DFT results

trigonal NiAgSb<sub>2</sub> (space group P-3m1) by r2SCAN → minimum nickel–antimony bond distance d<sub>min</sub> 2.62 Å, minimum nickel–silver bond distance d<sub>min</sub> 2.78 Å
monoclinic Pd<sub>4</sub>Ag<sub>3</sub>Zn<sub>2</sub> (space group C2/m) by r2SCAN → minimum palladium–zinc bond distance d<sub>min</sub> 2.66 Å, Ag–Ag nearest-neighbor distance 2.73 Å, minimum palladium–silver bond distance d<sub>min</sub> 2.73 Å
tetragonal Sc<sub>5</sub>Ni<sub>2</sub>PtIn<sub>2</sub> (space group P4/mbm) by r2SCAN → spectral reflectance R(λ) at 450 nm 51 %, spectral reflectance R(λ) at 550 nm 49 %, spectral reflectance R(λ) at 633 nm 51 %, spectral reflectance R(λ) at 650 nm 52 %
SrEuAg₂S₂F₂ (space group P4mm, No. 99) by r2SCAN → total magnetic moment per atom 0.87 μB/atom
monoclinic Fe<sub>2</sub>Pt<sub>8</sub>In (space group C2/m) by r2SCAN → Fe magnetic moment 3.46 μB
triclinic Li<sub>6</sub>Cr<sub>2</sub>O<sub>7</sub> (space group P-1) by r2SCAN+U → electron DOS mass m<sub>de</sub> 15 mₑ, effective DOS N<sub>c</sub> (T = 300 K) 1.5e+21 cm^-3, energy distance to the next-lowest conduction band with the same spin orientation 0.02 eV, hole effective mass 10 mₑ, valence-band density-of-states effective mass 11 mₑ, effective valence band density of states (300 K) 9e+20 cm^-3
C8H6ClN2S2 (space group P21) by r2SCAN+rVV10 → average QTAIM atomic volume of C 9.4 Å³, average QTAIM atomic volume of H 6.3 Å³, average QTAIM atomic volume of N 16.1 Å³, average QTAIM atomic volume of S 22.1 Å³, average QTAIM atomic volume of Cl 28.1 Å³
RuPdZnSn (space group Pmmm) by r2SCAN → magnitude of C<sub>Q</sub>(Pd) 95.5 MHz, highest NQR transition frequency for Pd 25.6 MHz, principal EFG component V<sub>zz</sub> at the Zn site 3.27 ×10²¹ V/m², (V<sub>xx</sub> − V<sub>yy</sub>)/V<sub>zz</sub> at the Zn site 0.44, magnitude of C<sub>Q</sub>(Zn) 9.66 MHz, highest NQR transition frequency for Zn 2.80 MHz